Simulation summary

Formula; Symmetry; System; Method; Remark; Result
amorphous-phase Ga₂O₃; -; Ga atom (bonded to 5 O at 1.89 to 2.08 Å), pristine structure from quench run 5; DFT (r2SCAN); "such values missed their lab check; a learned potential made the glass"; "⁷¹Ga C_Q -16.6 MHz; quadrupolar asymmetry 0.09"
layered hexagonal (held flat) BeO with Zn on 8.33% of the cation sites; -; stress-free, one quasi-random Be44Zn4O48 cell; HSE06 on r2SCAN+rVV10 geometries; not checked against measurements; "ΔE_VBM with respect to the wurtzite phase (aligned at anion sites) -0.33 eV; CBM relative to wurtzite CBM (aligned at the anions) -1.06 eV"
amorphous InGaZnO₄ surface with 6.9 OH groups per nm²; -; band of the bend of OH bonded to two Zn (one mode per cell) at the reacting site before the step O-H* + SiH3(NiPr2) → O-SiH3* + HNiPr2, computational cell 1.2 nm² in area; r2SCAN+rVV10; "such values missed their lab check in r2SCAN+rVV10; one small patch, and a learned potential made the glass"; "harmonic frequency ω 769 cm⁻¹; harmonic frequency with H replaced by D 579 cm⁻¹"
N diffusion along the coherent interface of Ir(111) with Ru(0001); -; matched at 1:1 surface cells, rotated by 0°, Ru strained by 0.5% and 0.5%; DFT (r2SCAN); "this method missed its lab check; an idealized interface"; "substitutional N energy relative to the most stable N site there 1.12 eV; interstitial nitrogen energy relative to the most stable nitrogen state there 0.00 eV"
aqueous conversion of [Hf(C3H6NO3)(OH)3(H2O)] (octahedral, singlet, ligand bound by 1 alcohol O and 1 carboxyl O, protonated at amine N) to [Hf(C3H7NO3)(OH)4(H2O)] (octahedral, singlet, ligand bound by 1 carboxyl O, protonated at alcohol O and amine N); -; "balanced by liquid water; ligand, in any protonation state: L-serinate"; ωB97M-V/SMD//B3LYP-D4 with 12 explicit outer waters and a learned potential's vibrations; "not checked against measurements; unsure by about 10 kJ/mol"; ΔG°(25 °C) 25.0 kJ mol⁻¹
Si(100)-(2×1):H surface (one H per dimer atom) after substitution of Cl for H at 1.7 sites/nm²; -; recoil ejection of SiCl from the surface, SiCl with 3 Si-Si bonds to the surface given 10.16 eV of translational energy straight out along the normal, its Si starting 1.95 Å under the highest atom, single run in a 1.18 nm² cell at 0 K; r2SCAN molecular dynamics; -; "strongest force attracting the SiCl species back towards the surface 4.95 eV/Å; outward normal displacement Δz of SiCl at the force maximum 1.17 Å; polar ejection angle θ of SiCl at the moment of escape 36 °; lateral kinetic energy of SiCl as it clears the surface 0.25 eV; kinetic energy of the SiCl group about its centre of mass as it comes free 0.55 eV; slab kinetic energy at the moment of SiCl escape 1.30 eV"
monoclinic ZrO₂; P2₁/c; Zr-site Sn, total magnetic moment 0 μB for q = 0 and 1 μB for q = -1; HISS; one charge is never the lowest (negative U); "ΔQ (0/-1) 2.18 amu^½ Å; largest atomic displacement between the 0 and -1 charge states 0.24 Å"
amorphous indium gallium zinc oxide with an atomic ratio of In:Ga:Zn = 2:1:1; -; "O atom (neighbours Ga at 1.82 Å (which has 4 O), In at 2.13 Å (6 O), In at 2.31 Å (5 O); 2.36 Å from the defect) at an O vacancy (charge 0; the missing O was bonded to 2 Ga and 1 Zn; nearest metals Ga at 1.4 Å, Ga at 1.5 Å, Zn at 2.1 Å, Ga at 2.8 Å and Ga at 3.7 Å), 1 eV broadening, energies calibrated against the measured ZnO peak"; r2SCAN with a full core hole; "such values missed their lab check; a learned potential made the glass"; "O K-edge absorption onset at a cross section of 0.25 Mb 531.97 eV; center of gravity of the O K-edge absorption from 528 to 548 eV 538.38 eV; energy position E_max of the only O K-edge XAS maximum 534.2 eV"
oxygen-doped 2H-WSe₂ (P63/mmc) at a doping level of 6.7×10²⁰ atoms/cm³ (2.08% Se-site substitution); -; bulk layered material, ordered neutral dopants, lattice constants fixed at pristine r2SCAN+rVV10 values, SOC neglected; r2SCAN on r2SCAN+rVV10 geometries; not checked against measurements; "theoretical bandgap of the undoped material 1.136 eV; theoretical lowest unoccupied minus highest occupied band energy in the doped supercell over the k-point set 1.115 eV"
stibnite (Sb₂S₃); -; S-site Cl, Wyckoff position 4c, coordinated by 3 Sb at an average distance of 2.75 Å; hybrid DFT (HSE06); -; "dNN(Cl–Sb) at q = +1 2.75 Å; displacement of Cl from the lattice site in charge state +1 0.05 Å; dNN(Cl–Sb) at q = -1 2.50 Å; displacement of Cl from the lattice site in charge state -1 0.15 Å"
Te diffusion along the Σ11 [11̄0] symmetric tilt boundary with a (113) boundary plane in fcc Rh; -; -; DFT (r2SCAN); this method missed its lab check; "substitutional Te energy relative to the most stable Te site there 0.00 eV; relative stability of the Te_Rh–V_Rh pair (energy above the most stable Te state there) 0.93 eV"
V_N–2H complex near the interface of SiO₂ on the polar Al₀.₂₅Ga₀.₇₅N faces; -; depth 1.3 Å in Al₀.₂₅Ga₀.₇₅N from interface 1 between metal-polar (0001) Al₀.₂₅Ga₀.₇₅N and SiO₂; hybrid DFT (HSE06); "one site in one model; the passivant doesn't stay bonded at the defect; the defect moves or rebonds away from this site"; "net magnetic moment (spin only) in charge state 0 1 μB; Hirshfeld spin population of the most spin-polarized atom, Ga, charge state 0 0.55 μB"
amorphous ternary oxide containing indium and zinc in a mole ratio of 2 to 1; -; Zn atom (bonded to 4 O at 1.92 to 2.04 Å), pristine structure from quench run 5; HSE06 on r2SCAN geometries; "such values missed their lab check; a learned potential made the glass"; zinc-67 quadrupolar coupling C_Q 18.3 MHz
missing As atom near the Al₂O₃/GaAs(001) interface, As-terminated on the GaAs side; -; 3.6 Å into the GaAs from interface 1, the upper As-terminated (001) face of GaAs against Al2O3, at a site bonded to 4 Ga, Fermi level at the VBM of GaAs, against grey As; HISS; "one site in one model; the defect moves or rebonds away from this site; not checked against measurements"; E_form(q = 0) 3.58 eV
antipolar orthorhombic (Pbca) Hf0.5Zr0.5O2; -; clamped to the polar phase's (011) plane at 0% biaxial strain, in its own lowest orientation, one quasi-random Hf16Zr16O64 cell; HSE06 on r2SCAN+rVV10 geometries; not checked against measurements; relative energy with respect to the ferroelectric Pca2_1 film -10.2 meV per formula unit
Zn adatom on W(211); -; -; DFT-PBEsol; -; "nearest W neighbor distance in the transition-state geometry of the most favorable hop 2.64 Å; adatom z coordinate at the saddle point of the easiest hop, with the clean surface's topmost atom at z = 0 1.41 Å; q_Bader(TS), lowest-barrier hop -0.02 e; unsigned Hirshfeld spin moment of the adatom in the transition state for the easiest hop 0.00 μB"